Calculated properties

a free-standing (101) film of 8 cation layers cut from polar orthorhombic (Pca21) HfO2, polar axis c, with 1 × (O replaced by N on the positive face and H⁺ added on the negative face) per 36 Å² cell | r2SCAN+rVV10 (remark: not checked against measurements) | avg. cation Bader charge, cation layer no. 7 from positive polar face 2.66 e | avg. cation Bader charge, cation layer no. 8 from positive polar face 2.60 e
vacuum-separated Hf0.5Zr0.5O2 (-101) slab containing 16 cation layers and constructed from the monoclinic structure (space group P21/c), Hf and Zr in alternate planes, bare | r2SCAN+rVV10 (remark: not checked against measurements) | mean cation Bader charge Q_B in cation layer 7 from the surface, averaged over the upper and lower faces 2.66 e | mean cation Bader charge Q_B in cation layer 8 from the surface, averaged over the upper and lower faces 2.66 e
free-standing (011) slab of polar orthorhombic (Pca21) ZrO2 with 12 cation layers, polar axis c, with 3 H2O taken up on each face and 1 × (H⁺ taken off on the positive face and H⁺ added on the negative face) per 38 Å² cell | r2SCAN+rVV10 (remark: not checked against measurements) | avg. cation Bader charge, cation layer no. 7 from positive polar face 2.68 e | avg. cation Bader charge, cation layer no. 8 from positive polar face 2.68 e | avg. cation Bader charge, cation layer no. 9 from positive polar face 2.68 e | avg. cation Bader charge, cation layer no. 10 from positive polar face 2.68 e | avg. cation Bader charge, cation layer no. 11 from positive polar face 2.68 e | avg. cation Bader charge, cation layer no. 12 from positive polar face 2.67 e
freestanding rutile-type SnO2 (P42/mnm) nanosheet with (001) faces and a thickness of 16 cation layers, bare | r2SCAN+rVV10 (remark: not checked against measurements) | mean cation Bader charge Q_B in cation layer 7 from the surface, averaged over the upper and lower faces 2.60 e | mean cation Bader charge Q_B in cation layer 8 from the surface, averaged over the upper and lower faces 2.60 e
freestanding rutile-type TiO2 (P42/mnm) nanosheet with (001) faces and a thickness of 16 cation layers, bare | r2SCAN+rVV10 (remark: not checked against measurements) | mean cation Bader charge Q_B in cation layer 7 from the surface, averaged over the upper and lower faces 2.36 e | mean cation Bader charge Q_B in cation layer 8 from the surface, averaged over the upper and lower faces 2.36 e
(0001)-cut slab of B4 (wurtzite, P63mc) AlN with 10 cationic layers and vacuum on both sides, bare | r2SCAN+rVV10 (remark: not checked against measurements) | avg. cation Bader charge, cation layer no. 7 from positive polar face 2.42 e | avg. cation Bader charge, cation layer no. 8 from positive polar face 2.42 e | avg. cation Bader charge, cation layer no. 9 from positive polar face 2.42 e | avg. cation Bader charge, cation layer no. 10 from positive polar face 2.42 e
14-cation-layer free-standing (210) slab of NaCl-type MgO (Fm-3m), bare | r2SCAN+rVV10 (remark: not checked against measurements) | mean cation Bader charge Q_B in cation layer 7 from the surface, averaged over the upper and lower faces 1.67 e
(11-20)-cut slab of B4 (wurtzite, P63mc) GaN with 16 cationic layers and vacuum on both sides, bare | r2SCAN+rVV10 (remark: not checked against measurements) | mean cation Bader charge Q_B in cation layer 7 from the surface, averaged over the upper and lower faces 1.62 e | mean cation Bader charge Q_B in cation layer 8 from the surface, averaged over the upper and lower faces 1.62 e